Simulation summary

According to vdW-DF-C09, the Al3Ga2(10-11) surface (space group R-3m) (7.5 Å film) has an E_vac − EF of 4.11 eV.

According to HISS, the Zn2Y2Ca(101) surface (space group P4/mbm) (11.8 Å film) has an E_vac − EF of 3.06 eV.